Computed values

formula	space group	theory	remark	heat of formation [eV per atom]	experimental value
Tl2Se5	C2/m	r²SCAN	-	-0.19	-
B4ScV	P6/mmm, hexagonal	HSE06	doubtful: it includes the strain energy of another functional's geometry	-0.90	-
Pt5V3	Amm2, orthorhombic	r²SCAN	-	-0.53	-
Ta8Sn	I4/mmm	r2SCAN+SOC	doubtful: it includes the strain energy of another functional's geometry	-0.01	-
ordered Cd0.5Hg0.5S	P-4m2, tetragonal	PET-OMat-S (machine-learned potential)	-	-0.38	-
Zr3TaSi4C8	P1	r²SCAN	-	-0.17	-
GeIn4Pb3Te4	Pm, monoclinic	rVV10	-	-0.07	-
MoTa3W2	P3m1, trigonal	PET-OMat-S (machine-learned potential)	-	-0.08	-
HgLaPd	P-62m, hexagonal	SCAN+rVV10	doubtful: it includes the strain energy of another functional's geometry	-0.85	-
PtSe3TeV	Pm, monoclinic	r2SCAN+D3(BJ)	-	-0.56	-
ordered Zr0.75Ti0.25Rh	P4/mmm, tetragonal	optB88-vdW	doubtful: it includes the strain energy of another functional's geometry	-0.79	-
ordered Si0.5Sn0.375Ge0.125	P-43m, cubic	r²SCAN	-	0.14	-
Ca4Pt3	R-3m	HSE06	doubtful: it includes the strain energy of another functional's geometry	-0.86	-
BeCd4Te5	Imm2, orthorhombic	HSE06	-	-0.55	-
Al2CuNi2Ti	Amm2, orthorhombic	MACE-MPA-0 (machine-learned potential)	-	-0.43	-
AlAu	Pnma, orthorhombic	HSE06	doubtful: it includes the strain energy of another functional's geometry	-0.41	AlAu (phase not stated): formation enthalpy = -18.5 kcal/mol, or -0.401 eV/atom (298 K)
O4Sn2Ti	P42/mbc, tetragonal	BLYP	doubtful: it includes the strain energy of another functional's geometry	-2.10	-
AgAlZr	I4mm, tetragonal	PET-OMAD-S (machine-learned potential)	-	-0.30	-
BGaO4Pb	Pnma, orthorhombic	PBEsol	-	-1.97	-
Pb2Ti4O9ClF	Cm	PBEsol	-	-2.61	-
Br4CsSTa	C2, monoclinic	vdW-DF-cx	doubtful: it includes the strain energy of another functional's geometry	-1.53	-
Al2Ge3NiRu4	Cm, monoclinic	PBEsol	-	-0.44	-
SSe4Te3Ti2Zr2	Pm, monoclinic	r2SCAN+rVV10	doubtful: it includes the strain energy of another functional's geometry	-1.26	-
CaRh2GaGe	P4/nmm	r2SCAN-L	doubtful: it includes the strain energy of another functional's geometry	-0.76	-
AgCl6CuNa4	Cmmm, orthorhombic	r²SCAN	-	-1.55	-
SrSbO2Cl	P21/m	r²SCAN	-	-2.28	-
Al3N7Sc4	R3m, rhombohedral	r²SCAN	-	-1.79	-
Al4HfIr5	P4/mmm, tetragonal	PBEsol	-	-0.94	-
AgKMgSe2	P2/c, monoclinic	LDA	doubtful: it includes the strain energy of another functional's geometry	-0.88	-
CdHg5Mg2S8	I-42m, tetragonal	rev-vdW-DF2	doubtful: it includes the strain energy of another functional's geometry	-0.58	-
Cl4Na2Sn	Cmmm, orthorhombic	PBEsol	-	-1.47	-
Zr2Co2Sn	Cmmm	PBEsol	-	-0.47	-